Calculated properties

crystal & space group & functional & remark & energy of formation [eV/atom] \\
\hline
Zr₂BC & Cmcm, orthorhombic & PET-OMat-S (machine-learned potential) & - & -0.8 \\
MoNi₅ & P6̄2m, hexagonal & optB88-vdW & doubtful: it includes the strain energy of another functional's geometry & 0.0 \\
LuSiNO₂ & Imma, orthorhombic & WC & doubtful: it includes the strain energy of another functional's geometry & -2.3 \\
Os₄FeGa₅ & P4/mmm, tetragonal & r²SCAN & - & 0.0 \\
PoBiBr & P3m1, trigonal & RPA@r2SCAN & - & -0.5 \\
L10 VPt & - & GGA-PBEsol & - & -0.6 \\
TaWNb₂Si₄P₄ & I4mm, tetragonal & vdW-DF2 & - & -0.3 \\
CdIn₂GeP₄ & I4̄2m, tetragonal & r²SCAN & - & -0.3 \\
CI₃F₃Ge & C2/m, monoclinic & rVV10 & - & -1.1 \\
HfCuSn & P63mc & r²SCAN & - & -0.3 \\
ordered Ta₀.₈Nb₀.₂W & P4/mmm, tetragonal & r2SCAN+rVV10 & - & -0.1 \\
RuNi3Cu4 & P-4m2 & HSE & doubtful: it includes the strain energy of another functional's geometry & 0.1 \\